Crystal  System  Method  Remark  Change in adsorption energy relative to the clean surface (positive = weaker binding) [eV]
C2H5 adsorbed on the Ru(0001) surface with 1.9 preadsorbed EtCp ligands per nm²  surface cell area 1.59 nm²  r²SCAN+rVV10//rev-vdW-DF2  the same calculation in rev-vdW-DF2 missed its lab check on clean surfaces; the clean surface's cell may differ in width  0.40
(CH3)2NNH2 adsorbed on Rh(111) precovered with 1.9 (EtCp) per nm²  1.57 nm² cell  r²SCAN+rVV10//rev-vdW-DF2  the same calculation in rev-vdW-DF2 missed its lab check on clean surfaces; the slab's lower magnetic state isn't used; the clean surface's cell may differ in width  0.63
HCOOH adsorbed on the Ir(111) surface with 1.9 preadsorbed EtCp ligands per nm²  surface cell area 1.61 nm²  RPBE//rev-vdW-DF2  the same calculation in rev-vdW-DF2 missed its lab check on clean surfaces; the clean surface's cell may differ in width; it binds differently on the clean surface  -0.02
atomic H adsorbed on Mo(321) precovered with 2.4 acac per nm²  1.67 nm² cell, acac: acetylacetonate  RPBE//rev-vdW-DF2  the same calculation in rev-vdW-DF2 missed its lab check on clean surfaces; the clean surface's cell may differ in width  0.07